Pt3Ru [Pm-3m, #221] | PET-OMAD-S (machine-learned potential) | bulk elastic modulus 279 GPa